According to DFT-LDA, NiBaGe [Pnma, no. 62] has a rigidity modulus of 23 GPa and an E of 61 GPa.
According to r²SCAN+U, Li3FeHP2O8 [P-1] has a bulk modulus B of 83 GPa.